Calculations on a surface Ni atom (bonded to 4 Si, and to I and Ti of the adsorbate; 0.2 Å above the adsorbate-free surface's top heavy atom) beside reacted TiI4 (split into I2Ti (on Ni and Si), I (on Si) and I (on Ni)) on bare NiSi(010), in the setting Pnma, whose b is the shortest axis (coverage 0.89 per nm²) with r2SCAN ΔSCF on r2SCAN+rVV10 geometries (remark: its lab check passed, but had no case like this; the thin slab distorts; the surface is metastable, as it has a lower form; other products may be lower) yield a ΔBE(Ni 2p3/2) vs. the substrate peak of -0.73 eV, an initial-state contribution to the Ni 2p3/2 core-level shift relative to the substrate peak of -0.67 eV and a final-state contribution to the Ni 2p3/2 core-level shift relative to the substrate peak of -0.06 eV.